A (11-20)-oriented surface of InGaAl3Sb5 (R3m, no. 160) (d_slab = 6.6 Å) was studied in hybrid DFT (HSE06), where its theoretical minimum direct band gap equals 0.803 eV.
MoRhPt (I4mm, no. 107) was studied in BEEF-vdW, where its average DOS within approximately ±0.2 eV of the Fermi level equals 0.831 states/eV per atom and its average Fermi velocity equals 4.775 10⁵ m/s.
The neutral Li(Nb) defect in Li3NbO4 (Pmn2_1, no. 31) (supercell size: 32 atoms) was studied in hybrid DFT (HSE06), where its average outward relaxation of the first-neighbor shell around the defect equals 0.085 angstrom and its largest atomic shift in the host crystal equals 0.229 angstrom.
Within r2SCAN+SOC, TiIrZnGa (F-43m) is found to have an orientationally averaged effective hole mass (harmonic average) of 0.553 mₑ.
The (100) surface of InP (P42/mnm) (7.2 Å film) was studied in HSE12s, where its theoretical energy band gap equals 1.94 eV. In experiments on bulk InP (sphalerite, F-43m), the band gap is 1.35 eV (at Γ).
The Zn(Mg) defect in MgZr2N3 (Pnma, no. 62) (1 out of 8) was studied in DFT (PBEsol), where its substitution energy E_sub equals 2.35 eV.
The neutral F(i) defect in ordered Zr0.75Ti0.25Te2 (C2/m, no. 12) (supercell size: 24 atoms) was studied in r2SCAN+D3(BJ), where its average DOS within approximately ±0.4 eV of the Fermi level equals 0.277 states/eV per atom.
Within DFT (r2SCAN), the neutral V(Ag) defect in AgSb3 (R-3m, no. 166) (supercell size: 52 atoms) is found to have an average DOS within approximately ±0.4 eV of the Fermi level of 0.479 states/eV per atom.